DFT results

Compound; Space group; System; Functional; Remark; Result
delafossite AgCoO2; R-3m; no spin; r²SCAN; -; volume 11 Å³/atom
Rh5TaTi6(110); P4/mmm, No. 123; -; r²SCAN; -; work function 4.2 eV
h-ditungsten trinitride; -; -; r²SCAN; -; "density 11.80 g/cm³; energy above competing phases 376 meV/atom; cohesive energy 6.25 eV/atom; states at Fermi level 0.37 per eV per atom"
BaPdGa6; P4/mmm; -; r²SCAN; -; "London penetration depth without defects in r2SCAN, with any correction for spin-orbit coupling 46 nm; coherence length without defects in r2SCAN, with any correction for spin-orbit coupling 1123 nm; product of λ and the phonons' mean square energy in r2SCAN, with any correction for spin-orbit coupling 103 meV²; logarithmic mean energy of the phonons that couple in r2SCAN, with any correction for spin-orbit coupling 11.7 meV"
Ag4SO4Te; P2_13, No. 198; -; DD-r2SCANH with spin-orbit coupling; -; excess of the least direct gap over the band gap by DD-r2SCANH 0.08 eV
Nb5W3; P4/mmm; -; r2SCAN, from the optical spectrum; -; plasma energy of the free electrons 7.19 eV
SrGe2O5; Pbam, No. 55; -; r²SCAN; -; computed band gap 3.1 eV
GaIn2S4; Fd-3m, No. 227; -; r²SCAN; -; computed band gap 0.0 eV
Al4MnCdS8; P-4, No. 81; -; Boltzmann equation in r2SCAN+rVV10; without scattering by spins; "ratio of the best direction's lattice thermal conductivity to the worst's at 300 K by the Boltzmann equation in r2SCAN 1.15; lattice thermal conductivity in its worst direction at 300 K by the Boltzmann equation in r2SCAN 5.34 W/(m K); mean lattice thermal conductivity in r2SCAN with dispersion forces at 300 K 5.88 W/(m K)"
Hf3CaN4; Cmmm, No. 65; -; r2SCAN, from the Fermi surface; -; mean plasma frequency 6.05 eV
Ir5Ta4; Immm, No. 71; -; r²SCAN; -; "density 19.68 g/cm³; energy above competing phases 29 meV/atom; cohesive energy 8.14 eV/atom; states at Fermi level 0.40 per eV per atom"
Cd3Ni2Ho2(131); Cmmm, No. 65; no spin; r²SCAN; -; work function 3.6 eV
IrSbSe4; P2_1/c, No. 14; -; r2SCAN+rVV10; -; "density 7.40 g/cm³; energy above competing phases 124 meV/atom; cohesive energy 3.77 eV/atom"
BeCd4S5; I-4, No. 82; -; HSE06; -; "electronic permittivity 5.20; lowest optical vibration at Γ 66 cm⁻¹; highest vibration at Γ, with the longitudinal shift 515 cm⁻¹"
Ta2Ni3Se8; Pbam; -; strained cells' stresses (r2SCAN); -; longitudinal modulus, as AMSET was given it 65 GPa
La2OSe2; P21/c; -; r2SCAN+rVV10; -; "density 6.13 g/cm³; energy above competing phases 0 meV/atom; cohesive energy 6.24 eV/atom"